Calculated properties

[r2SCAN] CrIrP [Pnma]: largest magnetic moment from the spin density integrated over an atomic sphere = 3.15 Bohr magnetons, altermagnetic stabilisation energy, min E_other − min EAM = -74 meV per magnetic atom
[r2SCAN] KBa2Al2F11 [I4/mmm]: number of 3p electrons per potassium atom in filled states = 6.0, occupied K 3p band center relative to the valence band maximum = -9.27 eV, number of 5p electrons per barium atom in filled states = 5.9, occupied Ba 5p band center relative to the valence band maximum = -8.25 eV, number of 3p electrons per aluminum atom in filled states = 0.5, occupied Al 3p band center relative to the valence band maximum = -2.83 eV
[r2SCAN+rVV10] C8H16CuIN2 [C2221]: mean N Bader volume = 10.7 Å3, mean H Bader volume = 6.9 Å3, mean Cu Bader volume = 17.6 Å3, mean C Bader volume = 7.8 Å3, mean I Bader volume = 49.7 Å3
[r2SCAN] KNO2 [P21/c]: avg. Bader charge (K) = 0.89 e, avg. Bader charge (N) = 0.47 e, avg. Bader charge (O) = -0.68 e
[r2SCAN] TiPd6Au [P4/mmm]: ρλ along the worst axis = 12.3 ×10⁻¹⁶ Ω m²
[r2SCAN] CrMn2Co [P4/mmm] (remark: metallic, and in good metals electrons carry most of the heat): bulk-to-shear modulus ratio = 1.23, longitudinal acoustic velocity = 5.85 km/s, shear wave velocity = 3.65 km/s, average sound velocity = 4.03 km/s, ΘD = 515 K, lower limit of lattice thermal conductivity = 1.4 W/m-K
[r2SCAN] Mn3Ge [Pm-3n]: lightness in the CIE L*a*b* color space = 74, CIE 1976 a* coordinate = -1, CIELAB b* = -1, chroma in the CIE L*a*b* colour space = 1
[r2SCAN] LaScCu2 [P4/mmm]: absorptive part of the interband relative permittivity at 3 eV = 10, absorptive part of the interband relative permittivity at 5 eV = 7.3